{"formula": "amorphous SiO2 with 4.1 OH per nm²", "case": "MoCl5 adsorbed on a full inhibitor layer of butanoic acid (bound by nPrCOOH + OH* → C4H7O2* + H2O; 3.4 per nm²), less one molecule per cell,, 1.45 nm² cell", "xc": "r2SCAN+rVV10", "remark": "one patch of a glass that a learned potential made; the slab has a lower form", "minimum interatomic distance between Cl of the adsorbed molecule and H of the substrate surface [Å]": 2.55, "d(Mo_mol···O_inh), shortest [Å]": 2.16, "z(Mo, precursor) − z(top heavy atom, undisturbed layer) [Å]": -1.8, "sum of the Bader net atomic charges over the adsorbed molecule [e]": -0.10}
{"formula": "Nb (columbium)", "sg": "Im-3m", "case": "freestanding 1.32-nm-diameter nanowire oriented along the [100] direction, 25 atoms/cell, 300 K, I ∥ wire axis", "xc": "PBEsol + non-self-consistent spin-orbit coupling on rescaled r2SCAN geometries", "remark": "not checked against measurements; functionals differ widely on its moments; the k-mesh may miscount a channel", "ballistic Landauer conductance [G₀]": 30.1, "G_ballistic/A [×10¹⁵ S/m²]": 1.73, "ratio of ballistic conductance per cross-sectional area to that of the bulk": 0.876, "electrical conductivity normalized to the bulk value for the same constant relaxation time": 0.622}
{"formula": "a-InGaZnO4 (6.9 OH/nm²)", "case": "reaction HfCl4 → HfCl3* + Cl* at a full inhibitor layer of butanethiol (bound by BuSH + OH* → C4H9S* + H2O; 5.2 per nm²), less one molecule per cell,, in-plane cell area 1.16 nm²", "xc": "r2SCAN+rVV10", "remark": "not checked against measurements; one patch of a glass that a learned potential made; the slab has a lower form", "ΔE, separated reactants → adsorbed products [eV]": -2.03}
{"formula": "aqueous cleavage of the Si-P bond of SiH2(OH)-PH2 (a cluster model of phosphorus-doped silicon) by HF", "case": "3 additional explicit water molecules, 1 M etchant, associative mechanism", "xc": "r2SCAN-D4/SMD//B3LYP-D4", "remark": "this method missed its lab check", "relative Gibbs energy of the pre-reactive complex (25 °C, separated reactants as zero) [kJ/mol]": 20.5, "free energy of TS1 with respect to the isolated reactants at 25 °C (Si–F formation with 2 H transfers) [kJ/mol]": 47.0, "Gibbs energy of the addition intermediate at 25 °C measured from the isolated reactants [kJ/mol]": 44.8, "Gibbs free energy change from the separated reactants to the product complex at 25 °C [kJ/mol]": -64.8}
{"formula": "LuNiC2", "sg": "Amm2", "case": "r2SCAN structure, axes a < b < c", "xc": "r2SCAN + Boltzmann transport with a constant mean free path", "remark": "this method missed its lab check; the lattice has imaginary phonons at 295 K in one or more functionals; a component's sign depends on the scattering that is assumed; so anisotropic that a polycrystal's value can lie far from the mean", "ordinary Hall coefficient for B ∥ a and ωcτ ≪ 1 at 295 K (RH < 0 for electrons) [×10⁻¹⁰ m³/C]": 27.0, "weak-field ordinary Hall coefficient at 295 K with the magnetic field along the b axis [×10⁻¹⁰ m³/C]": -2.45, "normal Hall coefficient at 295 K in a weak magnetic field parallel to c (negative for n-type conduction) [×10⁻¹⁰ m³/C]": -1.13, "orientationally averaged weak-field ordinary Hall coefficient at 295 K [×10⁻¹⁰ m³/C]": 7.79}
{"formula": "PtSi (platinum monosilicide)", "sg": "Pnma", "case": "cobalt substitutional on silicon", "xc": "RPBE", "remark": "not checked against measurements; the crystal distorts easily, so it may depend on the cell", "formation energy relative to the most stable Co site in the extreme Pt-rich limit, where a native defect has zero formation energy [eV]": 1.46, "formation energy relative to the most stable Co site in the extreme Si-rich limit, where a native defect has zero formation energy [eV]": 2.62, "formation energy above that of the most favorable Co site, for chemical potentials at the middle of their allowed range [eV]": 2.04}
{"formula": "m-HfO2(-111), clean before modification, with 1.5 O nm⁻² converted to 2 Br each", "case": "reaction O(surface) + Br2(g) → 2 Br(surface) + 1/2 O2(g), 1.31 nm² slab cell", "xc": "rev-vdW-DF2//r2SCAN+rVV10", "remark": "not checked against measurements", "mean ΔE_rxn from zero up to this coverage [eV]": -0.47}
{"formula": "amorphous phase of GeO2", "case": "reaction Ge-O + H2O → Ge-OH + H-O of one molecule with one Ge-O bond, single reaction site picked for a low TS: breaking bond 1.75 Å, first shell of attacked Ge 4 O, first shell of leaving O 2 Ge, angle at leaving atom 126°", "xc": "r2SCAN+rVV10", "remark": "this method missed its lab check on reaction energies; a learned potential made the glass", "reaction energy ΔE referenced to the isolated molecule and the bare glass, negative if favorable [eV]": -0.78}
{"formula": "an isolated pair of neutral He and Ti atoms", "case": "lowest electronic state found", "xc": "scalar-relativistic r2SCAN", "highest occupied molecular orbital energy at a separation of 2 Å [eV]": -2.86, "highest occupied molecular orbital energy at a separation of 2.2 Å [eV]": -2.83, "highest occupied molecular orbital energy at a separation of 2.4 Å [eV]": -2.81}
{"formula": "single Sn atom on freestanding monolayer h-BN with a tetravacancy (one N and its three nearest neighbours missing)", "case": "at its adsorption site", "xc": "r2SCAN+rVV10", "Bader partial charge of tin [e]": 1.68, "Hirshfeld spin moment of Sn [μB]": 0.01, "net spin magnetization [μB]": 0, "shortest Sn–N interatomic distance [Å]": 2.05}
{"formula": "gaseous HfOCl", "case": "name: chlorooxohafnium", "xc": "ωB97M-V//ωB97X-D3(BJ)", "Hf 6s character of the orbital vacated on vertical ionization [%]": 63, "Hf 5d character of the orbital vacated on vertical ionization [%]": 23, "share of the vertical-ionization hole orbital not accounted for by the isolated atoms' occupied shells [%]": 10, "r_rms (ionized orbital, vertical ionization) [Å]": 1.8}
{"formula": "the reaction NH3* + Cl* → NH2* + HCl* on Al/Ir-terminated IrAl(110)", "xc": "harmonic transition-state theory on optB88-vdW//rev-vdW-DF2", "remark": "the same calculation in rev-vdW-DF2 missed its lab check on barriers; a lower minimum lies just before the saddle", "log10(kf/s⁻¹) at 200 °C, per site at unit coverages": -1.4, "log10(kf/s⁻¹) at 300 °C, per site at unit coverages": 0.9, "log10(kf/s⁻¹) at 400 °C, per site at unit coverages": 2.5}